## scheelite-type samarium(III) arsenate
r2SCAN meta-GGA results
mass per unit volume: 6.52 g/cm3
formation energy ΔE$_{cp}$ relative to the most competing phases: -261 meV/atom

## Sc5SbTe4 in I4/m
r²SCAN+rVV10 results
magnetic moment per atom: 0.00 μ_B/atom

## MgNi4Pt in F-43m
r2SCAN meta-GGA results
mass per unit volume: 10.21 g/cm3
formation energy ΔE$_{cp}$ relative to the most competing phases: 162 meV/atom
cohesive energy: 4.48 eV atom⁻¹
density of states at the Fermi level: 0.90 per eV per atom

## hexagonal LaCu$_2$ in P6/mmm
r2SCAN meta-GGA results
E$_f$: -0.20 eV atom⁻¹